Calculated properties

Task: estimate the r2SCAN+rVV10 result for a t-ZrO2 (001) slab in vacuum (P42/nmc, 8 cation layers) (2 adsorbed H2O per face per 26 Å² surface unit cell, indices based on a 3.6 × 3.6 × 5.2 Å unit cell) (remark: not checked against measurements; it may have no barrier to the lower form; only metastable).
Answer: mean bond length in cation layer 1 (counted from the surface, mean of both faces) 2.193 Å, mean bond length in cation layer 2 (counted from the surface, mean of both faces) 2.162 Å, mean bond length in cation layer 3 (counted from the surface, mean of both faces) 2.172 Å and mean bond length in cation layer 4 (counted from the surface, mean of both faces) 2.167 Å